DFT results

Within DFT-r2SCAN, Fe2Co2Cu5Au3 [Cm] is found to have a magnetic moment of 0.83 μB/atom. Fe3As [P63/mmc] was studied in DFT-PBEsol, where its magnetic moment equals 1.50 μB/atom. Within DFT (LDA), TaNbVWTe8 [Cm, No. 8] (biaxially strained by +3% in the (100) plane) (remark: doubtful) is found to have a magnetic moment of 0.13 μB/atom. Experiment gives VFe (CuZn type, Pm-3m) a saturation moment per atom of 0.49 μB (0 K, ordered state). VFe [Imma] was studied in BLYP, where its magnetic moment equals 0.55 μB/atom. Within PBEsol+SOC, TiPd6Ge6 [P6/mmm, No. 191] is found to have a magnetic moment of 0.08 μB/atom. Within GAM, Ta4RuCo7 [P2/m, No. 10] (biaxially strained by -1.2% in the (001) plane) is found to have a magnetic moment of 0.58 μB/atom. Within mBEEF, NiWO4 [P2/c, No. 13] (+1.5% [010] uniaxial strain) is found to have a magnetic moment of 0.33 μB/atom. Sr3RuFe2Se9 [P-3m1, No. 164] was studied in DFT (LDA), where its magnetic moment equals 0.32 μB/atom.